- CaIr4Ga6 (space group I-42m): DFT (r2SCAN) unscreened intraband plasma energy 2.60 eV, smallest eigenvalue of the unscreened plasma frequency tensor 2.37 eV, lowest bulk plasmon energy 14.21 eV, plasmonic quality factor −ε_1/ε_2 at 633 nm 0.11, total solar absorptance of an opaque surface 46 %, visible light transmittance of a 10 nm film 33 %
- BaAg(SeO4)2 (space group P-1): hybrid DFT (HSE06) calculated smallest direct gap 2.38 eV
- tetragonal MnFeAs: DFT (r2SCAN) d ln μ/d ln V of the magnetic moment μ 0.62, bulk modulus −V(∂P/∂V) 94.6 GPa
- RbMgBi (space group P4/nmm): r2SCAN+rVV10 energy above the ground-state hull 0.0 meV/atom, E_coh per atom 2.35 eV per atom, ρ 5.02 g cm⁻³, formation enthalpy with spin-orbit coupling -0.596 eV per atom